Simulation summary

formula, symmetry, theory, energy above hull [meV/atom], cohesive energy [eV/atom], density [g/cm³], formation energy with spin-orbit coupling [eV/atom]
YPaN2Te, #107, DFT-r2SCAN, 0.0, 6.42, 7.97, -1.963